DFT results

1. amorphous InGaZnO4 of low density (5.24 g/cm³), O atom (bonded to 2 In and 2 Ga; 3.29 Å from the defect) at an O vacancy holding one H (charge +1; as H on metal; the missing O was bonded to 2 Ga and 1 Zn; nearest metals Ga at 1.8 Å, Ga at 2.1 Å, Zn at 2.7 Å, In at 3.6 Å and In at 3.9 Å): r²SCAN (remark: not checked against measurements; a learned potential made the glass; without the cell's charged background, about 0.2 eV higher per unit of positive charge; with the core hole its sign may differ) initial-state oxygen 1s core-electron binding energy minus its mean value in the film without defects 0.50 eV, initial-state chemical shift of the O 1s XPS binding energy from the same atom's defect-free value -0.12 eV
2. wurtzite Al0.926Ca0.037Hf0.037N, 180° domain wall, (10-10) wall plane, IDB* zigzag wall, one random alloy configuration, 216-site supercell: PBEsol on r2SCAN+rVV10 geometries (remark: not checked against measurements) domain wall formation energy per unit area 209 mJ/m², average domain wall migration barrier per unit area for a one-step advance of a flat wall 446 mJ/m²
3. P at the metal/ceramic-type coincidence boundary joining Ir(111) to the Si-terminated (111) face of 3C-SiC, solute coverage 1 atom per 0.77 nm², 4:3 coincidence cell, 30° rotation, SiC strained 1.9% and 1.9%: GGA-PBEsol (remark: not checked against measurements; an idealized interface, with no sites tried inside the SiC) segregation energy at the most stable site, relative to a substitutional site in bulk Ir (negative = favorable segregation) -1.15 eV
4. quartz (silica) (P3221), scandium substituting for silicon, charge +1, spin 1, about C1 symmetry, nucleus: Si with 4 O at 1.61 to 1.66 Å, 1.66 Å from the atom with the most spin: PBEsol on HSE06 geometries (remark: a lower, rearranged state exists; the isotropic part lacks core polarization) A_iso(²⁹Si) 21.7 MHz, A_dip(²⁹Si) (A∥ = A_iso + 2A_dip) 0.59 MHz
5. the gas-phase abstraction Ir(EtCp)(cod) + H → Ir(cyclo[C(CH2CH2)CHCHCHCH])(cod) + H2, cod: 1,5-cyclooctadiene: ωB97M-V//ωB97X-D3(BJ) (remark: this method missed its lab check on transition metals' reaction enthalpies) 298 K reaction enthalpy -7.7 kJ/mol, reaction free energy ΔG at 100 °C and 1 bar -16.8 kJ/mol, reaction free energy ΔG at 200 °C and 1 bar -19.7 kJ/mol, reaction free energy ΔG at 300 °C and 1 bar -22.7 kJ/mol, reaction free energy ΔG at 400 °C and 1 bar -25.9 kJ/mol
6. Mn substituting for W in free-standing monolayer 2H-WS2: r2SCAN+rVV10 (remark: such values missed their lab check) (-/2-) charge transition level above the VBM 2.56 eV, (-/2-) charge transition level below the CBM -0.58 eV, absolute (-1/-2) transition level (vacuum level = 0) -3.39 eV
7. titanium monosilicide (Pnma), free-standing [010] NW (diameter 0.56 nm), periodic Ti3Si3 cell of 6 atoms, current parallel to the wire, at 300 K: PBEsol on rescaled r2SCAN geometries (remark: not checked against measurements) ballistic conductance 2.22 G₀, ballistic conductance per unit cross-sectional area 0.713 ×10¹⁵ S/m², bulk-normalized ballistic conductance per area 2.71, conductivity relative to bulk at the same constant relaxation time 1.97, ratio of majority-spin to total ballistic conductance 35 %
8. the reaction Ni(tmeda)Cl2* + H* → Ni(tmeda)Cl* + HCl* on Ni/Si-terminated NiSi(111), tmeda: tetramethylethylenediamine: rev-vdW-DF2 (remark: this method puts whole depositions too far uphill) reaction energy relative to isolated adsorbed species, without coadsorbate interactions -0.24 eV
9. adsorbate-free GaN(11-20), reaction Ga(CH3)3(g) → Ga(CH3)2* + CH3* (dissociative adsorption; Ga(CH3)2 goes to the N atom and CH3 to the Ga atom) at two bonded surface atoms (bare Ga and bare N), in-plane supercell area 1.14 nm²: r2SCAN+rVV10 (remark: this method missed its lab check on barriers; a lower path may exist; no saddle was found) forward barrier from the beginning of the reaction path 0.00 eV
10. α-quartz germanium dioxide, carbon substituting for germanium: r²SCAN Bader charge on C for defect charge state q = 0 2.22 e
11. m-Hf0.5Zr0.5O2 (space group P21/c) with substitutional La at 3.12% and Gd at 3.12% of cation sites plus charge-compensating vacancies at 1.56% of O sites, cell and ions relaxed to zero stress, single Hf15Zr15LaGdO63 SQS cell: HSE (remark: not checked against measurements) mean high-frequency relative permittivity 4.35
12. gaseous CoCl2(C2H4), name: dichloro(ethylene)cobalt: ωB97X-D3(BJ) distance from central Co to ligand Cl 2.144 angstrom, distance from central Co to ligand C 2.395 angstrom, smallest C2H4-Co-Cl angle 103 degrees, largest C2H4-Co-Cl angle 104 degrees, θ(Cl–Co–Cl) 153 deg
13. the gas-phase dissociative ionization e⁻ + BrNO → NO⁺ + Br + 2 e⁻: r2SCAN-D4//ωB97X-D3(BJ) (remark: not checked against measurements) thermodynamic threshold energy at 0 K 11.11 eV
14. reactant-side complex (gas-phase silylation, ScCl3 + SiHCl3 → Sc(SiCl3)Cl2 + HCl), S = 0: ωB97X-D3(BJ) entropy difference ΔS vs. free reactants (298 K, 1 bar) -150.7 J/(mol K), internuclear distance R(Sc–Cl) of the additional bond between the two reactant fragments 2.60 angstrom, Mayer bond order for the additional inter-reactant Sc-Cl bond 0.38, q_Hirshfeld (first reactant fragment) -0.30 e
15. amorphous GaZnO_x (Ga/Zn = 1/5), Ga atom (bonded to 4 O; 3.48 Å from the defect) at interstitial H (charge -1; as H on metal; nearest metals Zn at 1.6 Å, Zn at 1.8 Å, Zn at 1.9 Å, Zn at 3.3 Å and Zn at 3.4 Å): HSE06 on r2SCAN geometries (remark: such values missed their lab check; a learned potential made the glass; usually not the lowest form at this charge; the sign means little, as η is near 1) nuclear quadrupole coupling constant C_Q of ⁷¹Ga -13.6 MHz
16. gas-phase reaction Zr(NMe2)3(OiPr) → Zr(NMe2)3 + OiPr: a collision-limit estimate on ωB97M(2)//PBE0-D3(BJ) (remark: not checked against measurements) common logarithm of an upper bound on the high-pressure-limit rate constant in s⁻¹ at 200 °C -35.7, common logarithm of an upper bound on the high-pressure-limit rate constant in s⁻¹ at 300 °C -26.1, common logarithm of an upper bound on the high-pressure-limit rate constant in s⁻¹ at 400 °C -19.3
17. amorphous mixed oxide of indium, gallium and zinc in the atomic proportions 1:3:6, O atom (bonded to 1 In, 1 Ga and 2 Zn; 2.89 Å from the defect) at an O vacancy (charge +2; the missing O was bonded to 1 Ga and 2 Zn; nearest metals Zn at 1.9 Å, Ga at 2.4 Å, Zn at 2.5 Å, Ga at 2.8 Å and Zn at 3.6 Å): r²SCAN (remark: not checked against measurements; a learned potential made the glass; without the cell's charged background, about 0.2 eV higher per unit of positive charge; with the core hole its sign may differ) initial-state oxygen 1s core-electron binding energy minus its mean value in the film without defects 0.61 eV, initial-state chemical shift of the O 1s XPS binding energy from the same atom's defect-free value 0.15 eV
18. dimerized Si(100)-(2×1) surface saturated with one H atom per dimer atom, reaction HfCp2Me2 → Hf(C5H5)2Me* + Me* (opening one of the surface's Si-Si bonds; HfCp2Me2 = bis(cyclopentadienyl)dimethylhafnium), in-plane cell area 1.18 nm²: rev-vdW-DF2//r2SCAN+rVV10 (remark: r2SCAN+rVV10 missed its lab check on barriers; a lower path may exist) ΔE‡ (from the adsorbed state) 1.97 eV, saddle-point energy relative to the isolated reactants 1.46 eV
19. H-doped SnO2 (P42/mnm, 2.08% of O sites substituted, 1.1×10²¹ cm⁻³), without spin-orbit coupling, periodic arrangement of neutral dopant atoms, undoped bulk r2SCAN cell dimensions: LAK on r2SCAN geometries (remark: the same calculation in HSE06 missed its lab check) electron conductivity effective mass 0.574 m0, unscreened Drude plasma energy 1.66 eV
20. zinc blende GaN with Lu on 33.3% of the cation sites, stress-free, one quasi-random Ga32Lu16N48 cell: HSE06 on r2SCAN+rVV10 geometries (remark: this method missed its lab check) calculated energy band gap (counting any defect levels) 3.20 eV
21. the gas-phase dissociative electron attachment e⁻ + NMe3 → CH2NMe2⁻ + H, parent molecule: trimethylamine: PBE0-D3(BJ)//ωB97X-D3(BJ) (remark: not checked against measurements) thermodynamic threshold energy at 0 K 4.18 eV
22. the gas-phase dissociative electron attachment e⁻ + TiCp(OH)2 → Ti(OH)2 + Cp⁻: PBE0-D3(BJ)//ωB97X-D3(BJ) (remark: not checked against measurements) thermodynamic threshold energy at 0 K 2.24 eV
23. cleavage of one H atom from adsorbed CH2NH to form CHNH* and H* on the Sc/Si termination of ScSi(010) (axes chosen so that c < a < b): harmonic transition-state theory on r2SCAN+rVV10//rev-vdW-DF2 (remark: the same calculation in rev-vdW-DF2 missed its lab check on barriers) log10(kf/s⁻¹) at 200 °C 5.8, log10(kf/s⁻¹) at 300 °C 7.1, log10(kf/s⁻¹) at 400 °C 8.0, log10 of the reverse rate coefficient in s⁻¹ per surface site at 300 °C, for unit coverages of the reacting species 6.2, common logarithm of the reaction probability per molecule striking the surface from the gas at 300 °C 0.0
24. amorphous mixed oxide of indium, gallium and zinc in the atomic proportions 3:1:2, Zn atom (bonded to 5 O; 2.27 Å from the defect) at interstitial H (charge -1; as a hydroxyl; nearest metals Zn at 2.3 Å, In at 2.4 Å, In at 2.7 Å, In at 2.8 Å and In at 3.0 Å): HSE06 on r2SCAN geometries (remark: such values missed their lab check; a learned potential made the glass; metals trap two of the electrons, and in HSE06 such forms are almost never as stable as charge +1; includes a lasting rearrangement of the glass) ⁶⁷Zn quadrupolar coupling constant C_Q 15.9 MHz
25. gas-phase reaction GaMe2(hfac) → GaMe2 + hfac, hfac: hexafluoroacetylacetonato: r2SCAN-D4//PBE0-D3(BJ) (remark: not checked against measurements) bond strength as the dissociation enthalpy at T = 298 K 469.7 kJ/mol
26. the gas-phase dissociation BMe(NMe2)⁻ → B(NMe2) + CH3⁻: ωB97M-V//ωB97X-D3(BJ) (remark: not checked against measurements; more diffuse functions might bind the anion more; the ion is at best metastable) energy of dissociation at 0 K 2.69 eV
27. amorphous Al2O3 surface bearing 7.2 OH groups per nm², reaction [C2H5O]* + Ru(tmm)(CO)3 → [C2H5O]Ru(tmm)(CO)2* + CO (Ru(tmm)(CO)3 = tricarbonyl(trimethylenemethane)ruthenium) at a full inhibitor layer of ethanol (bound by EtOH + OH* → C2H5O* + H2O; 5.4 per nm²), A = 1.11 nm², P = 10 Pa: transition-state theory on rev-vdW-DF2//r2SCAN+rVV10 (remark: not checked against measurements; one patch of a glass that a learned potential made; the slab has a lower form; with estimated vibrations) log10 of the net turnover frequency in s⁻¹ at 150 °C, neglecting competing reactions -22.2, log10 of the net turnover frequency in s⁻¹ at 250 °C, neglecting competing reactions -18.3, log10 of the net turnover frequency in s⁻¹ at 350 °C, neglecting competing reactions -15.6
28. amorphous HfO2 surface bearing 6.7 OH groups per nm², reaction O-H* + Ru(tmm)(CO)3 → O-Ru(CO)3(tmm·H)* (Ru(tmm)(CO)3 = tricarbonyl(trimethylenemethane)ruthenium) at a full inhibitor layer of 3-hexyne (bound by hexyne + H* → C6H11*; 2.5 per nm²), A = 1.19 nm², P = 10 Pa: transition-state theory on ωB97M-V//r2SCAN+rVV10 (remark: not checked against measurements; one patch of a glass that a learned potential made; the product can fall back, so it assumes a further step that takes 1 s; with estimated vibrations) log10 of the net turnover frequency in s⁻¹ at 150 °C, neglecting competing reactions -26.8, log10 of the net turnover frequency in s⁻¹ at 250 °C, neglecting competing reactions -22.1, log10 of the net turnover frequency in s⁻¹ at 350 °C, neglecting competing reactions -19.2
29. O-site N dopant in amorphous InGaZnO (In/Ga/Zn = 1/4/1): HSE (remark: a learned potential made the glass; not checked against measurements, and a related check on crystals missed) std. dev. of the charge-state transition level ε(+1/-1) over sites 0.26 eV, std. dev. among sites of the +1/-1 transition energy level w.r.t. the VBM 0.19 eV
30. Cu substituting for B in free-standing single-layer h-BN: rev-vdW-DF2 (remark: depends on the cell's size; not checked against measurements) formation energy when neutral (from fcc Cu and α-B) 7.48 eV
31. CuAl(110) (C2/m), outer planes as cut: Cu/Al/Cu/Al at depths of 0.0/0.2/0.6/1.0 Å, axes: 12.1 × 4.1 × 6.9 Å: optB88-vdW//rev-vdW-DF2 (remark: not checked against measurements) E_surf (at mid-range chemical potentials) 1.52 J/m2
32. pristine W(110), reaction hexyne → C6H9* + H* (by C-H scission; hexyne = 3-hexyne), in-plane cell area 1.13 nm²: RPBE//r2SCAN+rVV10 (remark: not checked against measurements) energy change from isolated reactants to adsorbed products, surface annealed -3.02 eV